DFT results

## amorphous InGaZnO4 of low density (4.75 g/cm³), O atom (neighbours Ga at 1.85 Å (which has 4 O), In at 2.09 Å (4 O), In at 2.39 Å (6 O); 3.19 Å from the defect) at an O vacancy (charge +1; the missing O was bonded to 3 In; nearest metals In at 2.0 Å, In at 2.3 Å, In at 2.4 Å, Ga at 3.3 Å and Ga at 3.7 Å)
DFT-r2SCAN results
remark: not checked against measurements; a learned potential made the glass; this form is never the stable one in HSE06
¹⁷O Fermi contact term: -47.2 MHz
smallest-magnitude ¹⁷O A-tensor principal component: -30.3 MHz
principal ¹⁷O hyperfine coupling constant of intermediate magnitude: -30.4 MHz
principal ¹⁷O hyperfine coupling constant of largest magnitude: -81.0 MHz

## low quartz (SiO2), Fe_Si center, net spin 5 μB at charge -1 and 4 μB at charge -2
DFT-r2SCAN results
remark: this method missed its lab check
ε(-/2-) − E_v: 6.46 eV
E_c − ε(-/2-): 0.15 eV